Calculated properties

N12-SX gives AuAgBa4O4F2 (C2/m) (remark: doubtful: it includes the strain energy of another functional's geometry) an energy of mixing ΔE_mix (reference states: Ba2AuO2F and Ba2AgO2F, both in space group R-3m) of -0.301 meV/atom.